{"formula": "CH2CCHC on Rh(111)", "xc": "rev-vdW-DF2", "net charge of the adsorbed species by Bader analysis [e]": -0.50, "ΔΦ (after minus before adsorption) at one adsorbate per 1.01 nm² [eV]": -0.47, "top harmonic vibrational frequency of the adsorbed species [cm⁻¹]": 3028}
{"formula": "SiH3(NMe2) adsorbed on bare monoclinic HfO2(001)", "case": "molecular adsorption, coverage 0.95 nm⁻²", "xc": "r²SCAN+rVV10", "remark": "the surface is metastable, as it has a lower form; at best metastable, as a reacted form is lower in r2SCAN+rVV10; a bond of the surface opens", "net charge of the adsorbed species by Bader partitioning [e]": 0.24, "E_vac(after adsorption) − E_vac(before adsorption) [eV]": -0.62}